DFT results

Calculations on the reaction Mo(CO)6 → MoC6O6* (in which the surface's Si-N bond parts) on amorphous Si3N4 surface with 4.3 F atoms and 4.3 NH groups per nm² (cell footprint 1.16 nm², gas pressure set to 10 Pa) with transition-state theory on ωB97M-V//r2SCAN+rVV10 (remark: r2SCAN+rVV10 missed its lab check on sticking probabilities; its edge-sharing tetrahedra may be unusually reactive; one patch of a glass that a learned potential made; the slab has a lower form; with estimated vibrations) yield a log k (base 10, k in s⁻¹) for the surface reaction from the adsorbed state at 250 °C of -8.9.
Calculations on a freestanding (100)-oriented antipolar Pbca Hf0.5Zr0.5O2 thin film with a thickness of 6 cation layers (indexing cell: 10.0 × 5.2 × 5.1 Å, cation order: alternating Hf/Zr planes, H2O coverage: 4 per 27 Å² cell on each face) with PBEsol on r2SCAN+rVV10 geometries (remark: not checked against measurements; some molecules are loosely bound and turn easily; sensitive to the arrangement of H) yield an absolute vacuum-level difference between the two surfaces of 0.01 eV.
Calculations on an O atom (bonded to C, and to Si of the surface) of intact adsorbed butanal on dehydrated amorphous SiO2 surface exposing strained silicon atoms and bearing 1.4 free OH groups per square nanometer (surface coverage 0.69 nm⁻²) with r2SCAN on r2SCAN+rVV10 geometries (remark: one small patch, and a learned potential made the glass; the surface is metastable, as it has a lower form; at best metastable, as a reacted form is lower; less sure, as electrons probably drifted into a level that the hole pulls down) yield a QTAIM charge of O in the presence of the core hole, including the hole's charge of -0.75 e and a number of electrons gained by the adsorbate on core-hole formation from Bader analysis, which overestimates the charge transfer of 0.14.
Calculations on the gas-phase DEA channel Si(OH)2 + e⁻ → Si(OH)⁻ + OH with ωB97M-V//ωB97X-D3(BJ) (remark: not checked against measurements) yield a thermodynamic threshold (T = 0 K) of 5.10 eV.
With HSE06, we obtain for a regular Al-O bond near the interface of Al2O3 on Al0.25Ga0.75N(0001) (1.6 Å into the amorphous Al2O3 from interface 1, the Ga face, (0001), of Al0.25Ga0.75N against Al2O3, total charge 0, reaction: Al-O + H2 → Al-H + H-O) (remark: one path at one site in one model; not checked against measurements) an Ea,fwd of 0.34 eV, a barrier height for the reverse reaction of 0.05 eV and an energy of the final state relative to the initial state of 0.29 eV.
Calculations on one He atom in amorphous InGaZnO4 network (min.-energy site, 1 cell, d(center–nearest atom) = 2.2 Å in pristine glass, min. contact d(He···O) = 2.32 Å) with PBE0-D3(BJ) on r2SCAN+rVV10 geometries (remark: not checked against measurements; a learned potential made the glass) yield a binding energy of the dissolved species in the host (free gas as zero, negative if bound) of 0.35 eV.
With r2SCAN+rVV10 on rescaled rev-vdW-DF2 geometries, we obtain for Zn in place of one Ir atom 3.8 Å below the Ir(100) surface (remark: the same calculation in rev-vdW-DF2 missed its lab check on pure metals; the real surface reconstructs, unlike this one) a substitutional energy of Zn at the Ir site (μ_Zn and μ_Ir from the pure solids) of -0.11 eV.
With PW6B95-D3(BJ)//ωB97X-D3(BJ), we obtain for gas-phase silyl group transfer between Si(CH3)4 and Si2H6 producing CH3Si(CH3)2SiH3 and SiH3CH3 (remark: not checked against measurements) a ΔH of reaction at 298 K of 7.3 kJ/mol.
Calculations on the reaction [C4H10O3P]H* + Hf(NEtMe)4 → [C4H10O3P]Hf(NEtMe)3* + HNEtMe (Hf(NEtMe)4 = tetrakis(ethylmethylamido)hafnium) at a full inhibitor layer of butylphosphonic acid (bound by BuPO3H2 + OH* → PC4H10O3* + H2O; 3.3 per nm²) on amorphous HfO2 with 6.7 OH per nm² (1.19 nm² cell) with optB88-vdW//r2SCAN+rVV10 (remark: not checked against measurements; one patch of a glass that a learned potential made) yield a reaction energy from the separated reactants to the adsorbed products of -1.59 eV and a ΔE, separated reactants → separated products of -0.88 eV.
Calculations on the gas-phase dissociative electron attachment e⁻ + ZrMe(OMe) → ZrMe⁻ + OCH3 with CCSD(T)//ωB97X-D3(BJ) (remark: not checked against measurements; a ground state's spin is unsure) yield a thermodynamic threshold (T = 0 K) of 4.29 eV.
Calculations on the reaction cyclo[CH(O)CHCHCHCH]* → (Cp)* + O* on Rh(111) precovered with 9.9 O per nm² (1.01 nm² cell) with harmonic transition-state theory on rev-vdW-DF2 (remark: this method missed its lab check on clean surfaces' barriers; the layer rearranges into a higher form than its reference, and a lower one may exist; the search may have missed a lower arrangement of the layer) yield a log10 k_fwd (s⁻¹) at 200 °C of 1.4, a log10 k_fwd (s⁻¹) at 300 °C of 3.6, a log10 k_fwd (s⁻¹) at 400 °C of 5.1 and a common logarithm of the rate constant of the back reaction in s⁻¹ per site, at 300 °C and unit coverages of 1.1.
Calculations on an isolated pair of neutral Fe and Sr atoms (lowest electronic state found, positive if the Sr end is positive) with scalar-relativistic r2SCAN yield a dipole moment μ at an interatomic distance of 1.2 Å of -0.17 D, a dipole moment μ at an interatomic distance of 1.3 Å of 0.22 D, a dipole moment μ at an interatomic distance of 1.4 Å of 0.73 D, a dipole moment μ at an interatomic distance of 1.5 Å of 4.57 D, a dipole moment μ at an interatomic distance of 1.6 Å of 4.69 D and a dipole moment μ at an interatomic distance of 1.8 Å of 5.03 D.
Calculations on one Al interstitial in phosphorus-doped silica glass with one P per eight Si (net charge +1, mean of per-cell minimum-energy sites) with r²SCAN (remark: the glass is a bond-switching model) yield a Bader charge of Al of 2.60 e and a total magnetic moment of 0 μ_B.
With B2GP-PLYP-D3(BJ)//ωB97X-D3(BJ), we obtain for the electron-impact fragmentation of Ni(CO)2(N2) gas into the anion Ni(CO)2⁻ and the cation N2⁺ (remark: not checked against measurements; the double hybrid and the other functionals disagree; spin-contaminated) a thermodynamic threshold (T = 0 K) of 17.78 eV.
With HISS, we obtain for a single F-for-O substitution in an amorphous oxide with cation composition In:Ga:Zn = 5:1:6 (O site, defect-free cell: d(O–Zn) = 1.97, 2.33 Å, d(O–In) = 2.05, 2.12 Å) (remark: a learned potential made the glass; not checked against measurements; one site in one model; includes a lasting rearrangement of the glass) a transition level (1-/1+) below Ec of -1.16 eV.
With ωB97M-V//PBE0-D3(BJ), we obtain for the gas-phase reaction InBr3(NH3) → InBr3 + NH3 (remark: this method missed its lab check) a bond dissociation energy at 298 K (as an enthalpy) of 112.4 kJ/mol, a reaction Gibbs free energy at 298 K and 1 bar of 73 kJ/mol, a reaction Gibbs free energy at 500 K and 1 bar of 44 kJ/mol and a reaction Gibbs free energy at 700 K and 1 bar of 16 kJ/mol.
With PBE0-D3(BJ)//ωB97X-D3(BJ), we obtain for the gas-phase dissociative electron attachment e⁻ + BH3(py) → BH2(py)⁻ + H (py: pyridine) (remark: not checked against measurements) a thermodynamic threshold (T = 0 K) of 2.46 eV.
Calculations on a C atom (bonded to 3 H and Si; one of 2 alike) of intact adsorbed SiMe2Cl2 on clean Si(100)-p(2×2) surface with asymmetric dimers (surface coverage 0.85 nm⁻²) with PBEsol ΔSCF on r2SCAN+rVV10 geometries (remark: not checked against measurements; at best metastable, as a reacted form is lower) yield a core-level C 1s binding-energy shift (relative to C bonded to 3 H and Si in gaseous SiMe2Cl2) of -0.72 eV.
With r2SCAN+rVV10, we obtain for methoxo(methyl)bis(methylcyclopentadienyl)hafnium adsorbed on a full inhibitor layer of butanal (bound by butanal → C4H7O* + ½ H2; 3.8 per nm²), less one molecule per cell, on bare Ru(0001) (1.57 nm² cell) (remark: not checked against measurements) a molecular adsorption energy, E(surface + molecule) − E(surface) − E(molecule) of -1.19 eV.
Calculations on atomic H adsorbed on bare Ge(111), with adatoms and rest atoms (2×2) (coverage 0.60 per nm²) with r2SCAN+rVV10 (remark: the gap nearly closes, so it's sensitive to the cell and method) yield a shortest adsorbate–surface H–Ge distance of 1.54 Å.
Calculations on the reaction ZnCl* → Zn* + Cl* on Mo(110) with harmonic transition-state theory on rev-vdW-DF2 (remark: this method missed its lab check on barriers) yield a log10 k_fwd (s⁻¹) at 200 °C of 11.9, a log10 k_fwd (s⁻¹) at 300 °C of 12.0, a log10 k_fwd (s⁻¹) at 400 °C of 12.1 and a common logarithm of the rate constant of the back reaction in s⁻¹ per site, at 300 °C and unit coverages of 7.0.
Calculations on a B dopant on an O site in ferroelectric LiTaO3 (space group No. 161) with r²SCAN yield a number of unpaired electrons in the +5 charge state of 0.0, a number of unpaired electrons in the +3 charge state of 0.0 and a number of unpaired electrons in the +2 charge state of 1.
Calculations on an In atom (neighbours O at 2.06, 2.10, 2.15, 2.23 and 2.33 Å; nearest metal In at 2.96 Å; 2.34 Å from the defect) at an O vacancy (charge +1; the missing O was bonded to 2 In and 1 Ga; nearest metals Ga at 2.0 Å, In at 2.3 Å, In at 2.7 Å, Zn at 3.6 Å and Ga at 3.8 Å) in amorphous indium gallium zinc oxide with an atomic ratio of In:Ga:Zn = 10:1:1 with r²SCAN (remark: a learned potential made the glass; this form is never the stable one in HSE06) yield an integrated s spin density within the atom's PAW sphere of 0.015 electrons, a p spin population ρp inside the atom's PAW sphere of 0.019 electrons and a d-orbital spin population in the atom's PAW sphere of 0.006 electrons.
Calculations on Si DB with Si_2O backbonding near the interface of HfO2/SiO2/Si(001) (0.5 Å into the Si from interface 4, the lower (001) face of Si against SiO2, total charge 0, reaction: Si-H → bare Si + H in a nearby bond) with r2SCAN + harmonic transition-state theory (remark: one path at one site in one model; the bonds that change differ from those named; only H's modes are counted; no tunnelling; the same calculation in HSE06 missed its lab check) yield a hydrogen-to-deuterium isotope effect on the forward reaction rate at 125 °C of 1.8, a hydrogen-to-deuterium isotope effect on the forward reaction rate at 400 °C of 1.6, a deuterium kinetic isotope effect (kH/kD) for the backward reaction at 125 °C of 1.9 and a deuterium kinetic isotope effect (kH/kD) for the backward reaction at 400 °C of 1.6.